Calculated properties

Crystal, Space group, Theory, Result
Be2Ge2As3P, C2, DFT (r2SCAN), theoretical density 4.54 g/cm³; ΔE vs. competing phases 3 meV atom⁻¹; cohesive energy per atom 3.68 eV atom⁻¹
Ag2BeSiTe4, "I-4, no. 82", "derived from AMSET without the carriers' screening of phonons (r2SCAN's bands fitted to HSE06's, with spin-orbit coupling), and from the phonons' Boltzmann equation (r2SCAN+rVV10)", peak p-type ZT at 300 K with the calculated lattice thermal conductivity 0.12
RhV2Se4, "C2/m, no. 12", DFT (r2SCAN), shear modulus G 47 GPa; Young's modulus 117 GPa
CdGeAsP, I212121, DFT (r2SCAN), formation energy from the elements -0.16 eV atom⁻¹